{"formula": "Fe1 Ni1", "sg": "R-3m", "case": "ε_[0001] = +1%, uniaxial", "xc": "MACE-MPA-0 (machine-learned potential)", "energy relative to the unstrained structure [meV/atom]": 1.065, "uniaxial stress (tension positive) [GPa]": 2.975}
{"formula": "Sc2AgTiN4", "sg": "P-6m2", "case": "-0.5% biaxial strain in the (0001) plane", "xc": "PET-OMAD-S (machine-learned potential)", "energy relative to the unstrained structure [meV/atom]": 0.576, "average in-plane stress (σxx + σyy)/2 (tensile > 0) [GPa]": -1.486}
{"formula": "Ge3 Si11", "sg": "R3m", "case": "ε_[0001] = -0.5%, uniaxial", "xc": "SevenNet-l3i5 (machine-learned potential)", "energy relative to the unstrained structure [meV/atom]": 0.204, "uniaxial stress (tension positive) [GPa]": -0.627}
{"formula": "Mo1 N2 Zr1", "sg": "R-3m", "case": "+1.5% (0001) biaxial strain, out-of-plane dimension fixed", "xc": "PET-MAD-S 1.6 (machine-learned potential)", "energy relative to the unstrained structure [meV/atom]": 8.343, "average in-plane stress (σxx + σyy)/2 (tensile > 0) [GPa]": 7.779}
{"formula": "Hf1 N3 Ti1 Zr1", "sg": "P3m1", "case": "-1.6% equibiaxial strain in (0001)", "xc": "MACE-MPA-0 (machine-learned potential)", "energy relative to the unstrained structure [meV/atom]": 8.117, "average in-plane stress (σxx + σyy)/2 (tensile > 0) [GPa]": -7.356}
{"formula": "As1 Ga3 O12 P2", "sg": "C2", "case": "-1.6% equibiaxial strain in (001)", "xc": "GGA-PBEsol", "energy relative to the unstrained structure [meV/atom]": 1.906, "average in-plane stress (σxx + σyy)/2 (tensile > 0) [GPa]": -1.093}
{"formula": "Hf3 O10 Zr2", "sg": "R-3m", "case": "+1.5% equibiaxial strain in (10-10)", "xc": "PET-OMat-S (machine-learned potential)", "energy relative to the unstrained structure [meV/atom]": 5.071, "average in-plane stress (σxx + σyy)/2 (tensile > 0) [GPa]": 4.841}
{"formula": "In3 N1 P2", "sg": "Pm", "case": "-0.8% equibiaxial strain in (001)", "xc": "GGA-PBEsol", "energy relative to the unstrained structure [meV/atom]": 1.477, "average in-plane stress (σxx + σyy)/2 (tensile > 0) [GPa]": -1.287}